## Al/Al(111), single adatom at an A-type step with alternating Al and Ag edge atoms
transition-state theory on RPBE with r2SCAN+rVV10's prefactor results
remark: the same calculation in r2SCAN+rVV10 missed its lab check on barriers; the adatom is metastable, as it's lower once it enters or rearranges the surface; the added element's arrangement is assumed; only a scale, as the barrier is under 3 kT
k$_{terrace}$ per path for hopping (T = 25 °C): 9.2e+11 s⁻¹
k$_{terrace}$ per path for hopping (T = 100 °C): 1.2e+12 s⁻¹
k$_{terrace}$ per path for hopping (T = 250 °C): 1.5e+12 s⁻¹
k$_{terrace}$ per path for hopping (T = 400 °C): 1.7e+12 s⁻¹

## isolated Ni atom adsorbed at the B-type ledge of Au(111) (triangular microfacet geometry)
transition-state theory on r2SCAN+rVV10 results
remark: this method missed its lab check on barriers; the adatom is metastable, as it's lower once it enters or rearranges the surface; only a scale, as the barrier is under 3 kT
k$_{terrace}$ per path for hopping (T = 250 °C): 1.3e+11 s⁻¹
k$_{terrace}$ per path for hopping (T = 400 °C): 2.2e+11 s⁻¹

## a single Ti adatom at a close-packed step of W(110)
transition-state theory on r2SCAN+rVV10 results
remark: this method missed its lab check on barriers; the slab's magnetism may be an artefact
k$_{terrace}$ per path for hopping (T = 25 °C): 6400 s⁻¹
k$_{terrace}$ per path for hopping (T = 100 °C): 360000 s⁻¹
k$_{terrace}$ per path for hopping (T = 250 °C): 3.5e+07 s⁻¹
k$_{terrace}$ per path for hopping (T = 400 °C): 4.5e+08 s⁻¹

## isolated Mn atom adsorbed at the B-type ledge of Pt(111) (triangular microfacet geometry)
transition-state theory on r2SCAN+rVV10 with PBEsol's prefactor results
remark: this method missed its lab check on barriers; the slab's magnetism may be an artefact; only a scale, as the barrier is under 3 kT
k$_{terrace}$ per path for hopping (T = 400 °C): 1.4e+11 s⁻¹